DFT results

* CoNiSi4 [P4/mmm], aluminum substitutional on silicon, -1% biaxial strain in the (001) plane, 1/16 doping: optB88-vdW (remark: doubtful: it includes the strain energy of another functional's geometry) substitution energy -0.4 eV
* SnMoS4 [P-6m2], indium substitutional on tin, 1/4 substitution: PET-OMat-S+D3(BJ) (machine-learned potential) substitution energy 0.2 eV
* Cu3Se2 [Cm], indium substitutional on copper (7-fold site), 1/18 substitution: PET-MAD-S 1.6 (machine-learned potential) substitution energy -0.3 eV
* ScSbSeTe2, Sn substituting for Sb in a sheet, 1 in 7: PET-OMat-S (machine-learned potential) substitution energy -0.7 eV